Computed values

Within DFT (r2SCAN), FeMn5 in Cmmm, no. 65 is found to have a mass density of 6.74 g/cm³, a formation energy ΔEcp relative to the most competing phases of 38 meV/atom, an E_coh of 3.43 eV/atom and a Fermi-level density of states of 0.50 per eV per atom.
A Ga substitutional on Ge in quartz-type GeO2 was studied in the study of a defect (r²SCAN, against HSE06's band edges, with one trapped carrier's self-interaction removed), where its defect formation energy for a midgap Fermi level, minimized over the allowed atomic chemical potentials equals 1.65 eV.
Within DFT (r2SCAN), Ti2NS2 in R-3m, no. 166 is found to have a calculated band gap of 0.00 eV.
InZn2LiTe4 in I-42m, no. 121 was studied in derived from HSE06, and from the study of doping limits (r²SCAN+rVV10, against HSE06's band edges), where its doping-limit window width equals 0.89 eV.
The (210) surface of BiNaTe2 in Fd-3m, no. 227 was studied in r²SCAN+rVV10, where its surface energy equals 0.43 J/m2.
Ni3Ca4O10 in C2/m, no. 12 was studied in DFT (r2SCAN), where its calculated band gap equals 1.28 eV.
Within DFT (r2SCAN), Ta15C13 in R-3m is found to have an average volume per atom of 11.7 Å³/atom.
ScGeV2N2 in P63/mmc, no. 194 was studied in DFT (r2SCAN), where its formation energy per atom equals -1.26 eV/atom.
Within DFT (r2SCAN), ScTi2TaC4 in R-3m is found to have a formation energy per atom of -0.83 eV/atom.
Within DFT (r2SCAN), GaSr2 in Pnma, no. 62 is found to have a mass density of 3.78 g/cm³, a formation energy ΔEcp relative to the most competing phases of 36 meV/atom, an E_coh of 2.45 eV/atom and a Fermi-level density of states of 0.50 per eV per atom.
Al2SrBaGe2N6 in Pc, no. 7 was studied in hybrid DFT (HSE06), where its average volume per atom equals 13.4 Å³/atom.
Within r²SCAN+rVV10, CuLi2As in F-43m, no. 216 is found to have an incompressibility of 70 GPa.
Within DFT (r2SCAN), the (21-31) surface of Mn2C in P-31m, no. 162 is found to have a surface energy of 2.00 J/m2.
ZnCdSeS in P2221, no. 17 was studied in DFT (r2SCAN), where its mass density equals 5.02 g/cm³, its formation energy ΔEcp relative to the most competing phases equals 46 meV/atom and its E_coh equals 2.83 eV/atom.
Within DFT (r2SCAN), In4Sr5 in Pnma, no. 62 (remark: the magnetic order is undecided) is found to have a magnetic moment of 0.03 μB/atom.
The (0001) surface of ReLiN2 in P63/mmc, no. 194 was studied in DFT (r2SCAN), where its ionisation energy equals 1.99 eV.